Simulation summary

Q: What does r²SCAN give for ErZnSn2 (P4/nmm)?
A: The worst-axis resistivity scaling figure of merit ρ_0 × λ is 22.3 ×10⁻¹⁶ Ω m².

Q: What does r²SCAN give for TaRuRhIr (Pmmm)?
A: The worst-axis resistivity scaling figure of merit ρ_0 × λ is 9.28 ×10⁻¹⁶ Ω m².

Q: What does r²SCAN give for BaYB12 (P4/mmm)?
A: The worst-axis resistivity scaling figure of merit ρ_0 × λ is 43.1 ×10⁻¹⁶ Ω m².

Task: estimate the r²SCAN result for Hf3Zr3CuSb2 (P-62m).
Answer: worst-axis resistivity scaling figure of merit ρ_0 × λ 41.6 ×10⁻¹⁶ Ω m²

Q: What does r²SCAN give for Sc4Pd15Bi (P4/mmm)?
A: The worst-axis resistivity scaling figure of merit ρ_0 × λ is 27.9 ×10⁻¹⁶ Ω m².

Task: estimate the r²SCAN result for Hf6NbBi2 (P-62m).
Answer: worst-axis resistivity scaling figure of merit ρ_0 × λ 30.1 ×10⁻¹⁶ Ω m²

Q: What does r²SCAN give for Pd7ZnSb2As2 (I4/mmm)?
A: The worst-axis resistivity scaling figure of merit ρ_0 × λ is 37.5 ×10⁻¹⁶ Ω m².

Task: estimate the r²SCAN result for V5W2Mo (I4/mmm).
Answer: worst-axis resistivity scaling figure of merit ρ_0 × λ 10.4 ×10⁻¹⁶ Ω m²

Task: estimate the r²SCAN result for Sc2HfPt3 (Immm).
Answer: worst-axis resistivity scaling figure of merit ρ_0 × λ 36.7 ×10⁻¹⁶ Ω m²

Q: What does r²SCAN give for Ti4Co5Al (P4/mmm)?
A: The worst-axis resistivity scaling figure of merit ρ_0 × λ is 20.6 ×10⁻¹⁶ Ω m² and the spin polarization of the current is 66 %.

Task: estimate the r²SCAN result for Nb5MnRu6 (Immm).
Answer: worst-axis resistivity scaling figure of merit ρ_0 × λ 28.7 ×10⁻¹⁶ Ω m²

Q: What does r²SCAN give for YFeCoSi2 (I-4m2)?
A: The worst-axis resistivity scaling figure of merit ρ_0 × λ is 17.1 ×10⁻¹⁶ Ω m² and the spin polarization of the current is 14 %.

Task: estimate the r²SCAN result for Ti5Rh6Ga (Immm).
Answer: worst-axis resistivity scaling figure of merit ρ_0 × λ 45.2 ×10⁻¹⁶ Ω m²

Q: What does r²SCAN give for NiV2S4 (C2/m)?
A: The worst-axis resistivity scaling figure of merit ρ_0 × λ is 168 ×10⁻¹⁶ Ω m² and the spin polarization of the current is 100 %.

Task: estimate the r²SCAN result for CuNi2SeS2 (Cmc21).
Answer: worst-axis resistivity scaling figure of merit ρ_0 × λ 70.1 ×10⁻¹⁶ Ω m²

Q: What does r²SCAN give for Y4Ag3Sn (I4/mmm)?
A: The worst-axis resistivity scaling figure of merit ρ_0 × λ is 23.6 ×10⁻¹⁶ Ω m².